Computed values

amorphous SiO2 with 4.1 OH per nm², reaction O-H* + Ru(EtCp)2 → O-Ru(EtCp)* + EtCpH (Ru(EtCp)2 = bis(ethylcyclopentadienyl)ruthenium) at a full inhibitor layer of (dimethylamino)dimethyl(3,3,3-trifluoropropyl)silane (bound by SiMe2(C2H4CF3)(NMe2) + H* → SiC5H10F3* + C2H7N; 2.1 per nm²), less one molecule per cell,, 1.45 nm² cell, gas at 10 Pa by transition-state theory on rev-vdW-DF2//r2SCAN+rVV10 (remark: not checked against measurements; from a constrained structure, not a true saddle; one patch of a glass that a learned potential made; the slab has a lower form; with estimated vibrations) → Arrhenius activation energy at 250 °C, relative to the adsorbed state 2.52 eV, decadic logarithm of the rate coefficient in s⁻¹ for reaction out of the adsorbed state at 250 °C -13.2, log10 k$_r$ (reverse reaction, k$_r$ in s⁻¹) at 250 °C 2.6, decadic logarithm of the reaction probability per incident molecule at 250 °C -22.5
Cl-terminated monoclinic HfO$_2$($\bar{1}$11) (2.3 terminal and 6.9 bridging Cl nm⁻²), reaction Cl* + Hf(NEtMe)4 → NEtMe* + HfCl(NEtMe)3 (Hf(NEtMe)4 = tetrakis(ethylmethylamido)hafnium), in-plane cell area 1.31 nm² by rev-vdW-DF2//r2SCAN+rVV10 (remark: not checked against measurements; includes the strain of a crowded layer) → reaction energy to the adsorbed products, relative to the separated reactants -0.68 eV, ΔE$_{rxn}$ (separated reactants → separated products) 0.04 eV, product desorption energy 0.72 eV
clean (110) facet of W, reaction C3H4F3S* → C3H4F3* + S* at a full inhibitor layer of CF3C2H4SH (bound by CF3C2H4SH → C3H4SF3* + ½ H2; 6.1 per nm²), in-plane cell area 1.48 nm² by r2SCAN+rVV10 (remark: this method missed its lab check on layers' densities and losses; the products may lie far above their lowest places) → reaction energy to the adsorbed products -0.46 eV
clean (111) facet of Cu, reaction C2H2N3* + H2 → triazole + H* at a full inhibitor layer of 1,2,4-triazole (bound by triazole → C2H2N3* + ½ H2; 5.4 per nm²), A = 1.48 nm², P = 10 Pa by transition-state theory on rev-vdW-DF2//r2SCAN+rVV10 (remark: r2SCAN+rVV10 missed its lab check on layers' densities and losses; a higher saddle may lie on the way; a lower path may exist; an unconfirmed saddle; the loss may only thin the layer; with estimated vibrations) → log10 of the net turnover frequency in s⁻¹ at 150 °C, neglecting competing reactions -9.1, log10 of the net turnover frequency in s⁻¹ at 250 °C, neglecting competing reactions -6.7, log10 of the net turnover frequency in s⁻¹ at 350 °C, neglecting competing reactions -4.9, log10 of the net turnover frequency in s⁻¹ at 450 °C, neglecting competing reactions -3.7
bare Ru(0001), reaction C6H18NSi2* + H2 → SiMe3(NHSiMe3) + H* at a full inhibitor layer of hexamethyldisilazane (bound by SiMe3(NHSiMe3) → Si2C6H18N* + ½ H2; 1.9 per nm²), 1.57 nm² cell by r2SCAN+rVV10 (remark: this method missed its lab check on layers' densities and losses) → reaction energy to the adsorbed products, relative to the separated reactants -0.52 eV, ΔE$_{rxn}$ (separated reactants → separated products) 0.58 eV, product desorption energy 1.10 eV
Mo(110), with half a layer of O in threefold hollows (2×1), reaction [C4H9S]* + MoO2Cl2 → Cl* + [C4H9S]MoO2Cl at a full inhibitor layer of butanethiol (bound by BuSH → C4H9S* + ½ H2; 5.0 per nm²), less one molecule per cell,, 1.82 nm² cell, gas at 10 Pa by transition-state theory on optB88-vdW//r2SCAN+rVV10 (remark: not checked against measurements; the reference layer relaxed to a lower form; the separated products may be too high; with estimated vibrations) → Arrhenius activation energy of the gaseous product's desorption step, 400 °C 1.66 eV, log10(k$_{des}$/s⁻¹) of the gaseous product at 400 °C 7.1
bare (100) face of TiN, reaction Ru(acac)2(CO)2 → C12H13O6Ru* + H* (by C-H scission, with the H going to the surface's N; Ru(acac)2(CO)2 = bis(acetylacetonato)dicarbonylruthenium) at a full inhibitor layer of butanethiol (bound by BuSH → C4H9S* + ½ H2; 5.6 per nm²), in-plane cell area 1.78 nm² by r2SCAN+rVV10 (remark: not checked against measurements; from a constrained structure, not a true saddle; the inhibitors move aside, over an unknown barrier; the reference layer relaxed to a lower form) → E$_{TS}$ relative to the separated reactants 5.06 eV, activation energy from the adsorbed state 5.53 eV, E$_{TS}$(inhibited) − E$_{TS}$(uninhibited), each at its best site 7.30 eV
amorphous Al$_2$O$_3$ with 7.2 OH per 100 Å² of surface, reaction [C5H7O2]* + MoCl5 → Cl* + [C5H7O2]MoCl4* at a full inhibitor layer of acetylacetone (enol) (bound by Hacac + OH* → C5H7O2* + H2O; 3.6 per nm²), less one molecule per cell,, A = 1.11 nm², P = 10 Pa by transition-state theory on rev-vdW-DF2//r2SCAN+rVV10 (remark: not checked against measurements; an unconfirmed saddle; one patch of a glass that a learned potential made; the slab has a lower form; with estimated vibrations) → decadic logarithm of the rate coefficient in s⁻¹ for reaction out of the adsorbed state at 400 °C 0.6